Within ωB97X-D3(BJ), gaseous PF2Cl (name: chlorodifluorophosphine) is found to have a zero-point vibrational energy (ZPVE) of 0.202 eV.

Ga on Ge's site next to a vacancy of O in rutile GeO2 in P42/mnm (charge +1, atom: Ge with 5 O at 1.77 to 1.88 Å, 2.1 Å from the defect) was studied in r2SCAN ΔSCF (remark: such values missed their lab check), where its Ge 2p core-level binding energy shift from the defect-free crystal equals 0.65 eV, its initial-state contribution to the Ge 2p core-level shift relative to the perfect crystal equals 0.73 eV and its core-hole screening component of the germanium 2p XPS chemical shift vs. the defect-free crystal equals -0.08 eV.

Y on Si's site in diamond cubic Si in Fd-3m (charge 0, spin 1/2, about C1 symmetry, nucleus: Si with 4 Si at 2.35 to 2.36 Å, 5.32 Å from the atom with the most spin) was studied in hybrid DFT (HSE06) (remark: sensitive to the k-mesh; the isotropic part lacks core polarization), where its ²⁹Si A-tensor principal component of least magnitude equals -26.0 MHz, its median-magnitude eigenvalue of A(²⁹Si) equals -26.3 MHz and its ²⁹Si A-tensor eigenvalue of greatest magnitude equals -37.4 MHz.

The reaction Mg (adatom) + Ga (top layer) → Mg (top layer) + Ga (adatom) (an adatom's exchange into the top layer) on clean GaP(110) (1.25 nm² cell) was studied in HSE06-D3(BJ)//r2SCAN+rVV10 (remark: not checked against measurements), where its activation energy equals 1.31 eV and its activation energy of the reverse reaction starting from an intermediate equals 1.26 eV.